According to r2SCAN, half-Heusler MgNiBi has a net spin moment of 0.00 Bohr magnetons per atom.

According to r2SCAN+D4, Hg7O6F2 (space group P-1) has an E_f of -0.65 eV/atom.

According to r2SCAN+rVV10, PbSbF7 (space group P-1) has a mean atomic volume of 13.5 Å³/atom.

According to PBE, LuAl (space group Cmcm, orthorhombic) has a net spin moment of 0.00 Bohr magnetons per atom.